DFT results

amorphous InGaZnO<sub>4</sub>, O atom (neighbours Ga at 2.00 Å (which has 6 O), In at 2.17 Å (4 O), In at 2.21 Å (5 O), Ga at 2.23 Å (4 O); 2.57 Å from the defect) at an O vacancy holding one H (charge +1; as H on metal; the missing O was bonded to 2 In and 1 Ga; nearest metals Ga at 1.9 Å, In at 2.1 Å, In at 2.7 Å, In at 3.5 Å and In at 3.6 Å) by LAK on r²SCAN geometries (remark: such values missed their lab check; a learned potential made the glass) → oxygen-17 quadrupolar coupling C_Q 3.34 MHz, asymmetry parameter η of the electric field gradient tensor 0.37